First-principles data

WC predicts that cesium trichlorocobaltate(II) (CsCoCl3) [R-3m] (lattice fixed to that of CsMnCl3) has a magnetic moment of 0.6 μB/atom. In the lab, MnAl2O4 (Fd-3m) shows an ordered moment of 3.3 μB (spinel, for Mn, neutron diffraction). PBE gives MnAl2O4 spinel [Fd-3m] a largest spin moment on one atom of 4.363 μB. PBE gives strontium titanium tin oxide (Sr2TiSnO6) [P4/mmm] a calculated smallest direct gap of 2.299 eV. PBEsol predicts that magnesium zinc oxide (Mg2ZnO3) [P-3m1] (+1% biaxial strain parallel to (0001)) has a strain normal to the (0001) plane of -0.793 %. PBE predicts that magnesium zinc oxide (MgZn5O6) [Cm] (+1.2% [001] uniaxial strain) has a longest distance from O to its first shell of neighbours of 2.020 Å and a mean transverse strain of -0.431 %. PBEsol gives ordered Hf0.5Ti0.5O2 [P2_1] (-1.5% biaxial strain parallel to (001)) a volume of 10 Å³/atom. PBE predicts that ordered Ta0.5Nb0.5 [Pm-3m] has a formation energy of 0.0 eV/atom. PET-OMat-S (machine-learned potential) gives the Mg-Bi compound Mg3Bi [Pm-3m] a volume of 25 Å³/atom. MACE-MPA-0 (machine-learned potential) predicts that magnesium zinc sulfide (MgZn2S3) [Imm2] has a volume of 21 Å³/atom. PBEsol predicts that Ru3Ni [Pmmm] has a volume of 13 Å³/atom. In the lab, unstrained ZnS (phase not stated) shows a hole mass of 0.58 m_e. WC predicts that 18R-zinc(II) sulfide (-0.5% [0001] uniaxial strain) has a hole mass (harmonic mean over directions) of 0.399 m_e. LDA predicts that the Ru-Co compound Ru3Co [P-6m2] (+1% biaxial strain parallel to (0001)) has a density of states within about 0.2 eV of the Fermi level of 0.964 states/eV per atom, a mean Fermi velocity of 4.425 10⁵ m/s, a spin polarisation near the Fermi level of -7.42 % and a largest spin moment on one atom of 1.037 μB.